{"formula": "a-InGaZnO4 with OH coverage of 6.9 nm⁻²", "case": "surface Ga atom (bonded to 4 O, and to N of the adsorbate; 0.9 Å below the adsorbate-free surface's top heavy atom) beside the adsorbed product of the step O-W(NtBu)2(NMe2)* + H2O → O-W(NtBu)2(OH)* + HNMe2 (earlier: W(NtBu)2(NMe2)2 binds at O-H and loses NMe2 as HNMe2), at a coverage of 0.86/nm²", "xc": "HSE06 ΔSCF on r2SCAN+rVV10 geometries", "remark": "its lab check passed, but had no case like this; one small patch, and a learned potential made the glass; the surface is metastable, as it has a lower form; the product may have lower forms", "core-level Ga 2p3/2 binding-energy shift (relative to the substrate's own line) [eV]": 0.08}
{"formula": "Si(100)-(2×1), with one F on each dimer atom", "case": "I atom (bonded to Si of the surface) of reacted SiH2I2 (split into FH2ISi (with F from the slab, with no bond to the surface) and I (on Si)), coverage 0.85 per nm²", "xc": "HSE06 ΔSCF on r2SCAN+rVV10 geometries", "remark": "its lab check passed, but had no case like this; other products may be lower", "core-level I 3d5/2 binding energy (from the vacuum level of the adsorbate-free surface, calibrated to one measured line) [eV]": 625.79}